Computed values

Compound & Symmetry & Case & Functional & Result \\
\hline
Li2HfV2O5 & P-1 & - & r2SCAN & largest site-resolved magnetic moment 2.06 μ_B; net magnetization 0.00 T; FM stabilisation energy against the most favourable competing order -298 meV per magnetic atom \\
Lu2MgTiO6 & P2_1/c & gap: HSE06, wavelength: 589, thickness: 500 & r²SCAN with independent particles and HSE06's gap, at long wavelengths & long-wavelength refractive index (IPA) 2.07; long-wavelength birefringence in the independent-particle approximation 0.044 \\
ZnFeO2 & Fdd2 & - & r²SCAN+U+rVV10 & E_form -1.51 eV/atom \\
Rb3TaSe4 & P-421c & - & PBE & net spin moment 0.00 Bohr magnetons per atom \\
CoBO3 & C222_1 & - & r²SCAN+U & ρ 4.39 g cm⁻³ \\
GdRhAl & Pnma & - & PBE & ρ 8.10 g cm⁻³; E_compound − E_competing phases -45 meV atom⁻¹; cohesive energy per atom 5.16 eV/atom; D(E_F) 0.68 per eV per atom \\
FeRu(PO4)2 & C2/m & - & r²SCAN+U & volume per atom 11.3 Å^3/atom \\
Cs2LiNbS4 & Fddd & - & HSE06 & computed min. direct gap 3.31 eV \\
YPtSi & P6_3/mmc & - & r2SCAN & ρ 8.63 g cm⁻³; cohesive energy per atom 6.08 eV/atom; D(E_F) 0.754 per eV per atom \\
Li6NbPS8 & F-43m & - & r2SCAN & ρ 1.60 g cm⁻³; E_compound − E_competing phases 30 meV atom⁻¹; cohesive energy per atom 3.87 eV/atom \\
Ni5TiO2F10 & P-421m & - & r²SCAN+U & current spin polarization along the optimal direction 0.0 %; largest altermagnetic splitting between spin-up and spin-down bands 0.00 eV; average altermagnetic spin splitting 0.000 eV; energy by which the lowest altermagnetic ordering is favored over its best non-AM competitor -4.8 meV per magnetic atom \\
Ta2CCl2 & R-3m & nonmagnetic calculation & r²SCAN+rVV10 & volume per atom 16.9 Å^3/atom \\